Compound & System & Theory & Remark & Result \\
\hline
polar o-phase (Pca21) ZrO$_{2}$ containing uncompensated O vacancies at a site concentration of 3.12% & (111) film at -2% biaxial strain, Zr32O62 cell, uniform polarization reversal with the polar and spacer layers swapping roles & HSE06 on r²SCAN+rVV10 geometries & not checked against measurements & ferroelectric switching barrier 29.9 meV per formula unit \\
wurtzite AlN co-doped with Ca (8.33% of cation sites) and Zr (8.33% of cation sites) & (0001) film at -2% biaxial strain, one quasi-random Al40Ca4Zr4N48 cell, uniform polarization reversal through the layered hexagonal structure & PBEsol & not checked against measurements & ferroelectric switching barrier 465.0 meV per formula unit; energy of the switched state referenced to the as-built state, dopants staying on the same sites 16.9 meV per formula unit; spontaneous polarization P$_{s}$ (half the switched charge along c) 132.2 μC cm⁻² \\
wurtzite-structure AlN with an overall cation-site Y fraction of 25% and the dopants filling adjacent cation layers along c in turn & stress-free, Al36Y12N48 cell, lowest unconstrained path found for polarization reversal in 48 formula units & HSE06 on r²SCAN+rVV10 geometries & not checked against measurements & ferroelectric switching barrier 35.0 meV per formula unit \\
Y-substituted polar orthorhombic HfO$_{2}$ with Y on 6.25% of cation sites and 1.56% of the O sites vacant to compensate it & (001) film at +2% biaxial strain, one quasi-random Hf30Y2O63 cell, uniform polarization reversal with oxygen crossing the cation planes, through Pbcm & r²SCAN+rVV10 & not checked against measurements & ferroelectric switching barrier 167.9 meV per formula unit; energy of the switched state referenced to the as-built state, dopants staying on the same sites 3.9 meV per formula unit; spontaneous polarization P$_{s}$ (half the switched charge along c) 69.9 μC cm⁻² \\